{"formula": "clean m-HfO2(-111)", "case": "Si atom (in C4H12NSi; bonded to 2 H and N, and to O of the surface) of reacted SiH2(NHtBu)2 (split into C4H12NSi (on Hf and O) and C4H10N (on Hf)), at a coverage of 0.76/nm²", "xc": "r2SCAN on r2SCAN+rVV10 geometries", "remark": "other products may be lower", "Bader charge of Si (ground state) [e]": 2.88, "Bader charge of Si (with the core hole, counting its charge) [e]": 2.47, "adsorbate's gain of Bader electrons with the core hole (which overstates the charge transfer)": 0.30}
{"formula": "gaseous VO(OiPr)⁻", "case": "quartet, anion of: isopropoxooxovanadium", "xc": "ωB97M-V//ωB97X-D3(BJ)", "remark": "the doublet is spin-contaminated, so the true gap may differ much", "electronic energy of the doublet relative to the quartet [eV]": 0.33}
{"formula": "gas-phase reaction Hf(CH3)2Cp2 + Si(O)(OSiH3)2 → Hf(OSi(OSiH3)2(cyclo[CHCHCHCHCH]))(CH3)2Cp", "case": "second reactant: a molecular model of a silanone, which is an Si=O; surface modeled: silica", "xc": "transition-state theory with Eckart tunneling on ωB97M-V//ωB97X-D3(BJ)", "remark": "not checked against measurements; overstated, as the saddle lies below the reactants", "log10 of the rate constant in cm³ molecule⁻¹ s⁻¹ (100 °C, high-pressure limit)": -14.9, "log10 of the rate constant in cm³ molecule⁻¹ s⁻¹ (200 °C, high-pressure limit)": -15.2, "log10 of the rate constant in cm³ molecule⁻¹ s⁻¹ (300 °C, high-pressure limit)": -15.5, "log10 of the rate constant in cm³ molecule⁻¹ s⁻¹ (400 °C, high-pressure limit)": -15.6}
{"formula": "orthorhombic Rh8Zn5B4", "sg": "Cmmm", "case": "relaxed using the r2SCAN functional, c the shortest axis and b the longest", "xc": "LAK + Boltzmann transport with a constant mean free path", "remark": "the same calculation in r2SCAN missed its lab check; so anisotropic that a polycrystal's value can lie far from the mean", "apparent carrier density from the size of the mean Hall coefficient at 295 K [×10²² cm⁻³]": 3.72, "Hall mobility at 295 K per nm of mean free path [cm²/(V s)]": 0.908}
{"formula": "non-crystalline InGaZnO4", "case": "Zn atom (with a share of the trapped electrons; neighbours O at 1.99, 2.04, 2.04 and 2.19 Å; nearest metal In at 2.67 Å; 2.19 Å from the defect) at an O vacancy holding one H (charge -1; as H on metal; the missing O was bonded to 2 In, 1 Ga and 1 Zn; nearest metals In at 2.1 Å, Ga at 2.1 Å, Zn at 2.2 Å, In at 2.3 Å and Zn at 3.3 Å)", "xc": "HSE06 on r2SCAN geometries", "remark": "such values missed their lab check; a learned potential made the glass; it may ionize in a larger cell; metals trap two of the electrons, and in HSE06 such forms are almost never as stable as charge +1", "quadrupole coupling C_Q of ⁶⁷Zn [MHz]": 9.6, "field-gradient asymmetry η": 0.45}
{"formula": "(101) surface of α-cristobalite SiO2 with a single-silanol density of 4.9 nm⁻²", "case": "surface O atom (bonded to Si, and to Hf of the adsorbate; 0.4 Å below the adsorbate-free surface's top heavy atom) beside the adsorbed product of the step Hf-O-H* + ZrCl4 → Hf-O-ZrCl3* + HCl (earlier: HfCl4 binds at O-H and loses Cl as HCl, then H2O replaces the grafted group's Cl with OH, releasing HCl (three times)), at a coverage of 0.61/nm²", "xc": "r2SCAN on r2SCAN+rVV10 geometries", "remark": "the product may have lower forms", "Bader charge of O (ground state) [e]": -1.44, "Bader charge of O (with the core hole, counting its charge) [e]": -0.82}
{"formula": "a-GaZnO (Ga:Zn = 1:1)", "case": "Ga atom (neighbours O at 1.85, 1.87 and 1.90 Å; nearest metal Zn at 2.98 Å; 1.88 Å from the defect) with the most spin in its sphere at an O vacancy (charge +1; the missing O was bonded to 3 Ga; nearest metals Ga at 1.9 Å, Ga at 2.3 Å, Zn at 2.8 Å, Ga at 3.0 Å and Zn at 3.4 Å)", "xc": "HSE06 on r2SCAN geometries", "remark": "a learned potential made the glass; this form is never the stable one in HSE06", "net s spin on the atom (in its PAW sphere) [electrons]": 0.150, "net p spin on the atom (in its PAW sphere) [electrons]": 0.119, "net d spin on the atom (in its PAW sphere) [electrons]": 0.006}
{"formula": "gaseous MoMeF2⁺", "case": "triplet, cation of: difluoro(methyl)molybdenum", "xc": "ωB97X-D3(BJ)", "Mo-C distance [Å]": 2.029, "Mo-F distance (center to ligand) [Å]": 1.779, "smallest C-Mo-F angle [degrees]": 109, "largest C-Mo-F angle [degrees]": 111, "F-Mo-F angle [degrees]": 140}
{"formula": "cubic Cu", "sg": "Fm-3m", "case": "(110) cleavage with Sn replacing Cu atoms at the fracture plane, tin sheet concentration 2.77/nm², equivalent to 1 in every 4 primitive planar cells, neutral supercell, split at an interlayer distance of 1.26 Å", "xc": "RPBE on rescaled r2SCAN geometries", "remark": "not checked against measurements", "relaxed work of separation (both faces together) [J/m²]": 2.11}
{"formula": "Sc/P co-doped tetragonal Hf0.5Zr0.5O2 (P42/nmc) with 3.12% Sc and 3.12% P on the cation sites", "case": "stress-free, Hf15Zr15ScPO64 SQS supercell, one configuration", "xc": "DFT-HSE06", "remark": "not checked against measurements", "shortest edge of the pseudocubic cell [Å]": 5.065, "middle edge of the pseudocubic cell [Å]": 5.066, "longest edge of the pseudocubic cell [Å]": 5.184}
{"formula": "the gas-phase dissociation In(iPr)2⁻ → In(iPr) + iPr⁻", "xc": "ωB97M-V//ωB97X-D3(BJ)", "remark": "not checked against measurements", "dissociation energy at 0 K [eV]": 2.43}
{"formula": "gaseous Zn(NC4H8)", "case": "name: (pyrrolidino)zinc", "xc": "ωB97M-V//ωB97X-D3(BJ)", "remark": "not checked against measurements", "adiabatic electron affinity [eV]": 1.43}
{"formula": "dangling bond on a twofold-coordinated N atom (two Si neighbors) close to the SiO2/Si3N4 interface", "case": "distance from interface 2 into the amorphous Si3N4: 3.7 Å", "xc": "DFT-r2SCAN", "remark": "one site in one model; the glass itself may hold the carrier; the same calculation in HSE06 missed its lab check", "transition level above valence band of amorphous Si3N4 (0/-1) [eV]": 0.56}
{"formula": "monoclinic ZrO2(-111), hydroxylated (4.5 bridging OH per nm²)", "case": "reaction MoCp2H2 → MoH(C5H5)2* + H* (MoCp2H2 = bis(cyclopentadienyl)dihydridomolybdenum), in-plane cell area 1.33 nm²", "xc": "ωB97M-V//r2SCAN+rVV10", "remark": "not checked against measurements", "reaction energy (from the separated reactants to the adsorbed products, with the surface annealed) [eV]": -0.12}
{"formula": "Si", "case": "Ti substitutional, total magnetization (μB): 0 for q = 0, 1 for q = -1", "xc": "HISS", "remark": "such values missed their lab check", "emission width at 0 K (electron capture at charge 0) [eV]": 0.08, "emission width at 0 K (hole capture at charge -1) [eV]": 0.08}
{"formula": "gaseous AlH2Me", "case": "name: dihydrido(methyl)aluminium", "xc": "ωB97M-V//ωB97X-D3(BJ)", "remark": "not checked against measurements", "adiabatic electron affinity [eV]": 0.05, "anion vertical detachment energy [eV]": 0.69}
{"formula": "reaction RhF2(NH2)(g) → RhF(NH2)(g) + F(g)", "xc": "B2GP-PLYP-D3(BJ)//ωB97X-D3(BJ)", "remark": "not checked against measurements; a ground state's spin is unsure", "bond dissociation energy at 0 K [eV]": 3.44}
{"formula": "ZnO", "case": "N-for-O substitution neighboring a N-for-O substitution, charge +1, spin 1/2, about C1 symmetry, nucleus: Zn with 3 O at 1.95 to 2.00 Å and 1 Zn at 2.57 Å, 5.25 Å from the atom with the most spin", "xc": "DFT-HSE06", "remark": "this charge is never the stable one; the isotropic part lacks core polarization", "isotropic ⁶⁷Zn hyperfine coupling a [MHz]": 29.9, "axial ⁶⁷Zn hyperfine coupling b (A∥ = a + 2b) [MHz]": 0.86}
{"formula": "gas-phase dissociative ionization e⁻ + GaH2(SMe) → GaH(SMe) + H⁺ + 2 e⁻", "xc": "B2GP-PLYP-D3(BJ)//ωB97X-D3(BJ)", "remark": "not checked against measurements", "thermochemical threshold energy at 0 K [eV]": 16.87}
{"formula": "near-interface O vacancy with incorporated H in the HfO2/Si(001) stack", "case": "0.3 Å into the amorphous HfO2 from interface 1, the upper (001) face of Si against HfO2", "xc": "DFT-HSE06", "remark": "one site in one model; the passivant doesn't stay bonded at the defect", "net spin moment (charge state +3) [μB]": 0.00, "length of the H atom's shortest bond, to O (charge state +3) [Å]": 0.966, "intrinsic atomic orbital (IAO) charge of the H atom (charge state +3) [e]": 0.41}
{"formula": "clean TiN(100)", "case": "tricarbonyl(trimethylenemethane)ruthenium adsorbed on a full inhibitor layer of acetic acid (bound by AcOH → C2H3O2* + ½ H2; 5.6 per nm²), in-plane cell area 1.78 nm²", "xc": "optB88-vdW//r2SCAN+rVV10", "remark": "not checked against measurements", "molecular adsorption energy (negative if bound) [eV]": -0.61}
{"formula": "the transition state in the aqueous cleavage of the Sc-O bond of ScF2(H2O)-OSc(OH)2(H2O) (a cluster model of Sc2O3) by water", "case": "3 further explicit waters, in pure water, hydrolysis; at this point: Sc-O breaks", "xc": "ωB97M-V/SMD//B3LYP-D4", "Sc-O Wiberg bond order (bond to the leaving group)": 0.07, "intrinsic atomic orbital charge on the central Sc [e]": 1.47, "intrinsic atomic orbital charge on the leaving O [e]": -0.88}
{"formula": "reactant complex (RC) for HCl + Si(NH2)4 → NH3 + SiCl(NH2)3 in the gas phase", "case": "singlet; second reactant: a molecular model of an amino group; surface modeled: silicon nitride", "xc": "PBE0-D3(BJ)//ωB97X-D3(BJ)", "remark": "not checked against measurements", "enthalpy at 298 K relative to the separated reactants [kJ/mol]": -46.8}
{"formula": "hydroxylated (0001) surface of α-Al2O3 at a bridging OH coverage of 15.3 nm⁻²", "case": "band of the wag of SiH2 bonded to Cl and O (mixed with the scissor of SiH2 bonded to Cl and O; bend of OH bonded to two Al; one mode per cell) at the reacting site after the step O-H* + SiH2Cl2 → O-SiH2Cl* + HCl, 1.4 nm² per periodic cell", "xc": "DFT-PBEsol", "remark": "not checked against measurements; the product may have lower forms; rough, from few k-points", "infrared intensity (per cell, summed over both in-plane directions) [km/mol]": 230}